According to HSE06 hybrid DFT, La3Bi13Ti12O48 (P1) has a calculated SOC-corrected band gap of 3.55 eV.
At the r2SCAN meta-GGA level, MgAuAl4Ge2 (R-3m) shows a calculated SOC-corrected band gap of 0.00 eV.
According to r2SCAN meta-GGA, Ca5Sn (Cmmm) has a calculated SOC-corrected band gap of 0.00 eV.
At the HSE06 hybrid DFT level, Ni2SbSe2 (P63/mmc) shows a calculated SOC-corrected band gap of 0.00 eV.
According to r2SCAN+rVV10, Cs2BeI5 (Cm) has a calculated SOC-corrected band gap of 0.00 eV.
According to r2SCAN meta-GGA, ScAuSn (P63mc) has a calculated SOC-corrected band gap of 0.00 eV.
At the r2SCAN meta-GGA level, Y4IrIn3 (P4/mmm) shows a calculated SOC-corrected band gap of 0.00 eV.
At the r2SCAN meta-GGA level, HfSe (I41md) shows a calculated SOC-corrected band gap of 0.00 eV.
At the r2SCAN meta-GGA level, CuPt3O6 (Cmmm) shows a calculated SOC-corrected band gap of 0.00 eV.
According to r2SCAN meta-GGA, Mg2Ag3Sn2 (Immm) has a calculated SOC-corrected band gap of 0.00 eV.
At the r2SCAN meta-GGA level, Sc4AuZnC2 (P-6m2) shows a calculated SOC-corrected band gap of 0.00 eV.
At the r2SCAN meta-GGA level, Cs2PbF5 (Immm) shows a calculated SOC-corrected band gap of 0.00 eV.